Q: What does PBEsol give for a (001)-oriented slab of Al2Ti (thickness ≈ 12 Å, Ge substituted for the outermost Al)?
A: The electron work function is 3.93 eV.

Task: estimate the LDA result for a (001)-oriented slab of ruthenium metal (thickness ≈ 10 Å, Mo substituted for the outermost Ru).
Answer: electron work function 4.99 eV